First-principles data

| Formula | Space group | System | Functional | Remark | Result |
|---|---|---|---|---|---|
| adsorbed NO on Si-terminated IrSi(011), with lattice axes ordered b < a < c | - | surface cell area 1.57 nm² | optB88-vdW//rev-vdW-DF2 | not checked against measurements; the program warned about an electronic state | average E_ads at 10.2 adsorbates/nm², negative for exothermic adsorption -1.29 eV |
| ferroelectric LiNbO3 | - | interstitial Cu atom | r2SCAN with HSE06 band edges | a lower state may be missing; less sure for a partly filled d or f shell; the host's gap is unsure; the guest may have taken a host atom's site | (2+/3+) thermodynamic transition level above the valence band edge 1.97 eV; (2+/3+) thermodynamic transition level below the conduction band edge 3.06 eV; (+/2+) thermodynamic transition level above the valence band edge 2.93 eV; (+/2+) thermodynamic transition level below the conduction band edge 2.10 eV |
| Lu1 Pt1 | Pnma, #62 | structure optimized with r2SCAN, axes chosen so that a > c > b | r2SCAN | - | average Fermi velocity 5.59 ×10⁵ m/s |
| gas-phase ion-pair formation e⁻ + B(NMe2)2 → B(NMe2)⁺ + NMe2⁻ + e⁻ | - | - | ωB97M-V//ωB97X-D3(BJ) | not checked against measurements | thermodynamic threshold energy at 0 K 11.12 eV |